Calculated properties

[DFT (PBE)] Au (space group Im-3m), (110) surface, 9.3 Å film: E_vac − EF = 5.21 eV [expt.: Au (fcc, Fm-3m): work function = 5.2 eV (single crystal, (110) face)]
[DFT (PBEsol)] hexagonal TiMoN₂ (titanium molybdenum nitride) (space group P-6m2, hexagonal), (11-20) surface, 4.3 Å thin film: surface energy σ = 2.99 J m⁻²
[DFT (PBEsol)] InGaSb2 (space group P3m1), (11-20) surface, 6.7 Å film: surface energy σ = 0.43 J m⁻²
[SevenNet-l3i5+D3(BJ) (machine-learned potential)] orthorhombic BGaAlP₃ (space group Imm2, orthorhombic): volume = 16.1 Å3/atom